DFT results

Within PBEsol, a sheet of As2Se3 (+2.4% uniaxial strain along a shortest lattice vector, other dimensions held) is found to have an ionization energy of 5.28 eV.
An ultrathin sheet of ZrS₂ (cell parameters taken from ZrSe₂) was studied in HSE06@PBE, where its ionization energy equals 7.41 eV.
Within PBE, an ultrathin sheet of InBiSb₄Se₆Te₃ (+2.4% in-plane biaxial strain) (remark: doubtful) is found to have an ionization energy of 5.28 eV.
Within r²SCAN+rVV10, an ultrathin sheet of ordered WSe₁.₅Te₀.₅ (-1% in-plane biaxial strain) (remark: doubtful) is found to have an ionization energy of 5.39 eV.
Within HSE06@PBE, an ultrathin sheet of SnSe (+4.8% in-plane biaxial strain) is found to have an ionization energy of 5.21 eV.
An ultrathin sheet of ordered Hf₀.₅Zr₀.₅Se₂ (uniaxial strain of +3% parallel to the shortest primitive vector, no Poisson relaxation) was studied in HSE06, where its ionization energy equals 6.03 eV.
Within PBEsol, an ultrathin sheet of ordered Ge₀.₅Sn₀.₅SSe (-1.2% in-plane biaxial strain) is found to have an ionization energy of 5.65 eV.
A sheet of Sb2Se3 was studied in PBEsol, where its ionization energy equals 5.17 eV.
Within r²SCAN+SOC, an ultrathin sheet of Bi₂SbAsSe₃Te₃ (+2% in-plane biaxial strain) (remark: doubtful) is found to have an ionization energy of 5.67 eV.
Within LDA, a sheet of InGaSSe (remark: doubtful) is found to have an ionization energy of 5.86 eV.
An ultrathin sheet of BiInSe₂Te was studied in HSE06@PBE (remark: doubtful), where its ionization energy equals 6.21 eV.
Within PBE+D3, a sheet of GaN is found to have an ionization energy of 5.32 eV.